Computed values

* AgLi3 in Fm-3m, neutral lithium-site vacancy (V_{Li}) (next to 8 Li), 32-site supercell: vdW-DF-cx average DOS within approximately ±0.4 eV of the Fermi level 0.365 states/eV per atom
* Si3Ge2Sn in P3m1: DFT (LDA) average DOS within approximately ±0.4 eV of the Fermi level 0.085 states/eV per atom
* theta-Ga2Cu in P4/mmm: DFT-PBEsol lattice parameter a 2.814 Å, c 5.772 Å [expt.: a = 2.83, c = 5.839 Å (θ, tetragonal)]
* (100) Zr3Si2 surface in P4/mbm, 10.7-Å-thick slab: DFT-r2SCAN (remark: doubtful: it includes the strain energy of another functional's geometry) surface formation energy 2.3 J m-2